Simulation summary

r2SCAN, of the electrons alone, at long wavelengths run on Bi2ZnPdO6 (#15) finished: refractive index = 2.911, birefringence = 0.200
r²SCAN run on CaBeC (#187) finished: volume = 12.3 Å³/atom
r²SCAN run on KTbCr2O8 (#19) finished: hydrostatic piezoelectric coefficient = 0.0 pC/N, largest piezoelectric shear coefficient = 15.0 pC/N
r²SCAN run on Li5OsIrSi3 (#160) finished: calculated band gap = 0.00 eV
r2SCAN+rVV10 run on NbO2 (P21/c) finished: static dielectric constant = 28.8; vs measured: NbO2 (low-temperature phase (distorted rutile), I41/a): static permittivity = 28 (in the basal plane, 298 K, IR reflectance oscillator fit)
r2SCAN+rVV10 run on antiperovskite Sr3SbN (Pm-3m) finished: volume = 27.5 Å³/atom
r²SCAN run on Na4Al3Ge3O12I (#218) finished: net magnetic moment = 0.00 μB/atom
PBE run on ThPd2 (I4/mmm) finished: calculated band gap = 0.00 eV
r2SCAN+rVV10 with independent particles and HSE06's gap, where absorption reaches 1 per μm run on In3PO4 (#173) (remark: by direct transitions alone, 1.01 eV above the indirect gap) finished: photon energy at which absorption reaches 1 per μm = 1.87 eV
HSE06+D3 run on NaSrAs (#62) finished: net magnetic moment = 0.00 μB/atom
r2SCAN+rVV10 run on Mg2PdIn (P4/mmm) finished: density = 6.12 g/cm³, energy above competing phases = 57 meV/atom, cohesive energy = 3.07 eV/atom, states at Fermi level = 0.30 per eV per atom
r2SCAN+rVV10 run on gamma′-GaSe (#166) finished: mean electron effective mass = 0.16 m_e; vs measured: GaSe (phase not stated): electron mass = 0.17 m_e (in the basal plane, direct-gap conduction band minimum)